Computed values

| crystal | symmetry | case | functional | remark | result |
|---|---|---|---|---|---|
| HCOOH* → COOH* + H* on Cp-precovered Mo(110) (2.3 Cp/nm²) | - | slab cell with a surface area of 1.75 nm² | optB88-vdW//rev-vdW-DF2 | the same calculation in rev-vdW-DF2 missed its lab check on clean surfaces' barriers; the clean surface's cell may differ in width | change in transition-state energy from the clean surface, with both energies relative to the gas -0.07 eV |
| Al(NMe2)3 adsorbed on bare cubic TaN(100), distorted | - | coverage 0.65 per nm², intact | rev-vdW-DF2 | the thin slab distorts; the surface is metastable, as it has a lower form | shortest bond from adsorbate N to surface Ta 2.31 Å |
| pristine Co(0001) | - | bis(ethylcyclopentadienyl)ruthenium adsorbed on a full inhibitor layer of acetic acid (bound by AcOH → C2H3O2* + ½ H2; 6.8 per nm²), less one molecule per cell,, 1.47 nm² surface unit cell, gas-phase pressure of 10 Pa | transition-state theory on optB88-vdW//r2SCAN+rVV10 | not checked against measurements; with estimated vibrations | log₁₀ of the equilibrium fractional surface coverage of the undissociated molecule at 250 °C, reactions excluded -4.6 |
| antipolar orthorhombic (Pbca) ZrO2 with Al on 12.5% of the cation sites and Nb on 12.5% of the cation sites | - | stress-free, one quasi-random Zr24Al4Nb4O64 cell | r2SCAN | not checked against measurements | shortest lattice parameter of the pseudocubic cell 4.977 Å; intermediate-length cell edge in the pseudocubic setting 5.051 Å; longest cell edge in the pseudocubic setting 5.199 Å |
| Ir in place of one Si atom 2.5 Å below the Ni/Si-terminated NiSi(111) surface | - | axes b < a < c, Ir relaxes off the site | rev-vdW-DF2 | a whole plane shifted sideways, so it may depend on the slab's size | Ir z-coordinate relative to the top atoms of the clean slab (positive towards vacuum) -1.48 Å; deviation of the iridium atom from the regular lattice position 1.30 Å; nearest-neighbor Ir–Si distance 2.36 Å; nearest-neighbor Ir–Ni distance 2.44 Å; QTAIM charge of Ir -1.10 e; maximal displacement magnitude among host atoms 0.90 Å |
| hydroxylated β-Ga2O3(010), with 5.8 terminal OH and 5.8 bridging OH per nm² | - | etch step *Ga + *OH + HCl(g) → *Ga-Cl + H2O(g) (HCl turning OH into H2O), A_cell = 1.37 nm² | r2SCAN+rVV10 | - | pre-reaction highest occupied energy level of the slab with respect to vacuum -6.92 eV; lowest unoccupied level of the slab relative to the vacuum level before reaction -3.52 eV; highest occupied orbital energy ε_HOMO of the slab relative to E_vac (post-step, any volatile product removed) -7.42 eV; E_LUMO of the reacted slab (E_vac = 0, any gas product removed) -4.09 eV |
| Si4O5N2 on Si(001) | - | O atom (bonded to 2 Si at 1.67 to 1.70 Å with an angle of 151°; 1.4 Å from the defect's centre; 0.1 Å into the Si from the interface) at a Si vacancy (charge 0; 0.6 Å into the Si from the interface) in a stack | HSE06 | one small model of the interface; atoms move off their sites | IAO partial charge on O in the ground state -0.88 e |
| InGaZnO4 | P2/m | N on O's site next to N on O's site, Ga and Zn ordered in rows, charge +3, spin 1/2, on the O site with 2 Ga and 2 Zn at a mean 1.99 Å and the O site with 1 Ga and 3 In at a mean 2.15 Å, about Cs symmetry, nucleus: Zn with 3 O at 1.92 to 1.94 Å, 3.22 Å from the atom with the most spin, mean of 2 alike | PBEsol on HSE06 geometries | the isotropic part lacks core polarization | isotropic part of the zinc-67 hyperfine coupling 10.8 MHz; ⁶⁷Zn anisotropic hyperfine constant b (A∥ = a + 2b) 1.51 MHz |
| gas-phase reaction TiCp(OMe)3 + NH3 → TiCp(NH2)(OMe)2 + MeOH | - | - | PBE0-D3(BJ) | not checked against measurements | molar enthalpy of reaction, Δ_rH_m, at 298 K 62.0 kJ mol⁻¹; reaction entropy at 298 K and 1 bar 13 J/(mol K) |
| the reaction H2O* → OH* + H* on Ru(10-15) precovered with 13.3 O per nm² | - | 1.35 nm² cell | RPBE//rev-vdW-DF2 | the barrier may be too high, as the path starts above the reactants' lowest state; the layer rearranges into a higher form than its reference, and a lower one may exist; the search may have missed a lower arrangement of the layer | transition-state energy relative to the gas-phase reactant 1.87 eV; change in transition-state energy from the clean surface, with both energies relative to the gas 1.58 eV |
| CH3I on the Al/Co-terminated (110) surface of CoAl | - | - | RPBE//rev-vdW-DF2 | the same calculation in rev-vdW-DF2 missed its lab check | ΔE_ads (negative for stable adsorption) -0.29 eV; E_form (ref. CH4(g), HI(g), H2(g)) 0.44 eV |
| substitutional nitrogen impurity (N_O) in amorphous In-Ga-Zn-O of composition In:Ga:Zn = 5:1:6 | - | where the removed O had bonds to Zn (1.97 and 2.33 Å) and In (2.05 and 2.12 Å) | r2SCAN | a learned potential made the glass; not checked against measurements, and a related check on crystals missed; one site in one model | (+1/-1) thermodynamic transition level above the valence band edge 0.67 eV |
| ZrSiO4 | I41/amd, No. 141 | zirconium-site vacancy, charge -3, spin 1/2, about Cs symmetry, nucleus: O with 1 Si at 1.63 Å and 2 Zr at 2.13 to 2.32 Å, 2.86 Å from the atom with the most spin, mean of 2 alike | r2SCAN on HSE06 geometries | this charge is never the stable one; the state is in doubt; in a test radical the isotropic part was over 25% off the all-electron value | ¹⁷O Fermi contact term -4.70 MHz; axial component of the ¹⁷O hyperfine tensor, (A∥ − A_iso)/2 -4.39 MHz |
| beta-Si3N4 | - | substitutional lanthanum impurity at the silicon site, orientationally averaged, 1×10²⁰ cm⁻³ defects in the -1 charge state, La displaced on relaxation into an interstitial–vacancy-like pair, without phonon–carrier scattering | PBEsol (partly with r2SCAN force constants) + T-matrix and Boltzmann transport | the same calculation in r2SCAN missed its lab check on dopants that give free carriers; the defect's scattering is probably a little low; this method makes the pure crystal's conductivity far too high; a defect's relative effect may be much too large | reduction in lattice thermal conductivity at room temperature 71 % |
| the aqueous cleavage of the Si-O bond of Si(OSiH3)2(OH)-OSiH3 (a cluster model of SiO2) by water (helped by NH4⁺) | - | 3 further explicit waters, etchant at 1 mol/L, associative path | ωB97M-V/C-PCM//B3LYP-D4 | this method missed its lab check; in ωB97M-V/SMD it lies below a neighboring minimum, so is no barrier from that side | first transition-state Gibbs energy referenced to infinitely separated reactants (silicon–oxygen bond formation and 2 hydrogen transfers, 25 °C) 100.7 kJ mol⁻¹; ΔG‡(TS2, H transfer) measured from the separated reactants at 25 °C 87.8 kJ mol⁻¹; Gibbs free energy of TS3 (Si-O bond cleavage) relative to the separated reactants at 25 °C 79.9 kJ mol⁻¹ |
| amorphous Ta2O5 with 4.7×10¹⁴ OH/cm² | - | reaction O-H* + HfCp(NMe2)3 → O-Hf(C5H5)(NMe2)2* + HNMe2 (HfCp(NMe2)3 = (cyclopentadienyl)tris(dimethylamido)hafnium), in-plane cell area 1.27 nm² | ωB97M-V//r2SCAN+rVV10 | not checked against measurements; one patch of a glass that a learned potential made; the slab has a lower form | ΔE_rxn (separated reactants → adsorbed products) -2.90 eV; overall energy change of reaction from isolated reactants to isolated products -1.84 eV; energy of the separated products relative to the separated reactants, with surface annealing -1.98 eV; E_des of the gaseous product 1.06 eV |
| pristine W(110) | - | reaction HfCp2Cl2 → C10H9Cl2Hf* + H* (by C-H scission; HfCp2Cl2 = dichlorobis(cyclopentadienyl)hafnium) at a full inhibitor layer of (dimethylamino)trimethylsilane (bound by SiMe3(NMe2) → SiC5H14N* + ½ H2; 2.0 per nm²), 1.48 nm² surface unit cell, gas-phase pressure of 10 Pa | transition-state theory on optB88-vdW//r2SCAN+rVV10 | not checked against measurements; from a constrained structure, not a true saddle; the inhibitors move aside, over an unknown barrier; the top may be a constrained point on the way into the layer; with estimated vibrations | Arrhenius activation energy of the reaction from the adsorbed state at 250 °C 0.61 eV; log10 k_fwd (k_fwd in s⁻¹, adsorbed reactant) at 250 °C 6.2; log10(k_−1/s⁻¹) for the reverse step at 250 °C 3.7; lg of the reactive collision probability at the surface at 250 °C -6.3 |
| Si-I | - | interstitial rhenium, charge 0, spin 1/2, about D2 symmetry, nucleus: Si with 4 Si at 2.35 to 2.36 Å, 4.5 Å from the atom with the most spin, mean of 4 alike, the higher in isotropic coupling's size of 2 such | PBEsol on HSE06 geometries | not a gapped ground state in this method; sensitive to the k-mesh | local spin population from Voronoi analysis 0.007 electrons |
| HF-mediated Si–O cleavage in the SiF3-OAs(OH)2 model of arsenic-doped oxide in aqueous solution | - | associative attack at 1 molar etchant, with 3 more water molecules included explicitly | ωB97M-V/SMD//B3LYP-D4 | this method missed its lab check | gas-phase electronic energy component of the Gibbs free energy of activation at 25 °C -27.2 kJ mol⁻¹; continuum solvation correction ΔΔG_solv to the free-energy barrier at 25 °C 5.4 kJ mol⁻¹; zero-point vibrational energy (ZPVE) contribution to the Gibbs energy of activation at 25 °C 8.8 kJ mol⁻¹; thermal enthalpy component of the free energy barrier at 25 °C -3.4 kJ mol⁻¹; entropic barrier −TΔS‡ at 25 °C 59.5 kJ mol⁻¹ |
| free-standing (100) slab of tetragonal (P42/nmc) ZrO2 with 6 cation layers | - | Miller indices referred to a 3.6 × 3.6 × 5.2 Å cell, clean surface | r2SCAN+rVV10 | not checked against measurements; the film left that phase as it relaxed, and what it became depends on the search | effective coordination number in cation layer 1 from the surface, averaged over both faces 5.6; effective coordination number in cation layer 2 from the surface, averaged over both faces 6.5; effective coordination number in cation layer 3 from the surface, averaged over both faces 6.4 |
| gaseous CuCl⁺ | - | doublet, cation of: copper monochloride | ωB97X-D3(BJ) | - | Cu-Cl internuclear distance 2.102 Å |
| gaseous Ag(OH) | - | name: hydroxosilver | ωB97X-D3(BJ) | - | Ag partial atomic charge (Hirshfeld) 0.40 e; hydroxo ligand Hirshfeld charge q(OH) -0.40 e |
| C on Se's site in free-standing monolayer 2H-WSe2 | - | - | rev-vdW-DF2 | a lower bound, as the guest's own compounds aren't counted; not checked against measurements | formation energy of the neutral defect under W-rich conditions, with C from graphite 2.17 eV; formation energy of the neutral defect under Se-rich conditions, with C from graphite 2.91 eV |
| the gas-phase silylation RhCl(CO)2 + SiH2Cl2 → Rh(SiHCl2)(CO)2 + HCl | - | - | ωB97X-D3(BJ) | - | entropy of the singlet transition state for step 2 of 2 relative to the separated reactants at 298 K and 1 bar -164.3 J/(mol K); ZPE(TS) − ΣZPE(separated reactants) for step 2 of 2 on the singlet path -7.1 kJ mol⁻¹ |